Calculated properties

YAl3Se6 (P-31c)
functional: r2SCAN+U, at the ground state's structure
estimated energy separation from the Ce³⁺ 5d state to the conduction band minimum: 0.59 eV

TlVO₃ (Pc, no. 7)
functional: DFT (r2SCAN)
heat of formation: -2.09 eV atom⁻¹

Hf₃Mo₆C₈ (P3̄1m, no. 162)
functional: DFT (r2SCAN)
magnetization M: 0.00 μB per atom

SrPb₆Cu₂S₈ (C222, no. 21)
functional: hybrid DFT (HSE06)
calculated band gap Eg: 1.27 eV